{"formula": "PtFe2CoNi", "sg": "#99", "xc": "DFT-HSE06", "computed bandgap energy [eV]": 0.00}
{"formula": "Ni7Ge", "sg": "#187", "case": "+3.6% biaxial strain in the (0001) plane, other dimensions held", "xc": "PBEsol+DMFT", "highest long-lived on-site d-electron moment in the paramagnetic (PM) phase [Bohr magnetons]": 0.370, "maximum equal-time d-shell moment [Bohr magnetons]": 1.046, "quasi-particle mass in units of the bare band mass": 2.145}
{"formula": "Rh4Zn3P", "sg": "#139", "xc": "PBEsol+DMFT", "highest long-lived on-site d-electron moment in the paramagnetic (PM) phase [Bohr magnetons]": 0.000, "maximum equal-time d-shell moment [Bohr magnetons]": 1.110, "quasi-particle mass in units of the bare band mass": 1.099}
{"formula": "CoAsO4", "sg": "#10", "xc": "PBE0", "computed direct gap E_g,dir [eV]": 5.172}
{"formula": "BaSiBr6", "sg": "#225", "xc": "DFT-PBEsol", "formation enthalpy [eV atom⁻¹]": -1.20}
{"formula": "Ti2Cr", "sg": "#139", "case": "+1.5% biaxial strain in the (001) plane", "xc": "LDA (VWN)", "DOS within ~0.2 eV of E_F [states/eV per atom]": 1.810, "average Fermi velocity [10⁵ m/s]": 2.306}
{"formula": "C12H4I4O2S4", "sg": "#2", "case": "at 1.5 GPa", "xc": "r²SCAN+D3(BJ)", "distance from S to its farthest first-shell neighbor [Å]": 1.724, "relative volume variation [%]": -8.151}
{"formula": "S", "sg": "#139", "case": "at 1 GPa", "xc": "r²SCAN+D3(BJ)", "lowest zone-center optical phonon frequency (negative if imaginary) [1/cm]": 197.7}